DFT results

α-cristobalite SiO2(101) with 4.9 single silanols per nm², N atom (in C3H10HfNO2; bonded to 2 C and Hf) of the adsorbed product of the step O-Hf(NEtMe)2(OH)* + H2O → O-Hf(NEtMe)(OH)2* + HNEtMe (earlier: Hf(NEtMe)4 binds at O-H and loses NEtMe as HNEtMe, then H2O replaces the grafted group's NEtMe with OH, releasing HNEtMe), coverage 0.61 per nm² by PBEsol ΔSCF on r2SCAN+rVV10 geometries (remark: not checked against measurements; the product may have lower forms) -> XPS chemical shift of N 1s referenced to N bonded to 2 C and one Hf in TEMAHf vapor 0.65 eV
clean (-111) surface of monoclinic HfO2, ordered monolayer of the phosphonic acid C11H26NO3P (R-PO(OH)2 → RPO3H* + H*, R = 11-aminoundecyl, H* on a surface anion), surface density 4.58 molecules per nm², 2 in each cell by rev-vdW-DF2 (remark: this kind of calculation missed its lab check; a proton has passed between the heads, so the equation gives their average form) -> d_SAM (top uncoated-surface atom to top adsorbate atom, excl. H) 14.8 Å